Calculated properties

lead polonide (001) surface (Fm-3m, no. 225), 9.9 Å thin film by HSE06 => electron affinity (EA) 3.82 eV
SnO2 (Pnma), (100) surface, 9.2 Å film by TASK => electron affinity (EA) 5.60 eV [measured: SnO2 (phase not stated): electron affinity 4.3 eV (conduction band minimum relative to vacuum)]
Fr2TaOCl5 (100) surface (I4mm, no. 107), 7.1 Å thin film by SOGGA => electron affinity (EA) 3.63 eV
Ba2MgF6 (P-3m1), (10-10) surface, 5.0 Å film by HSE12+SOC => electron affinity (EA) 0.51 eV
calcium metaniobate (010) surface (C2/m, no. 12), 3.8 Å thin film by r2SCAN => electron affinity (EA) 3.62 eV
Ag2SiSe3 (010) surface (P21/c, no. 14), 10.3 Å thin film by N12 => electron affinity (EA) 3.63 eV
Al2GeTe (110) surface (I-42d, no. 122), 14.8 Å thin film by PBEsol+D3 => electron affinity (EA) 4.40 eV
AcFBrI (R3m), sheet, 3 layers by HSEsol (remark: doubtful) => electron affinity (EA) 2.84 eV